Simulation summary

tetragonal Ti4Co5Cu [P4/mmm], (110) slab, film 8.4 angstroms in thickness by HSEsol => work function Φ 4.5 eV
orthorhombic Lu3Ru2Ge3 [Cmcm], (010) slab, film 10.5 angstroms in thickness by HSE06 => work function Φ 3.2 eV
SrIn5 [P6/mmm], (10-10) surface, 4.5 Å film by PBEsol (remark: doubtful) => work function Φ 4.1 eV
monoclinic SrN [C2/m], (010) slab, film 9.3 angstroms in thickness by optB88-vdW => work function Φ 1.3 eV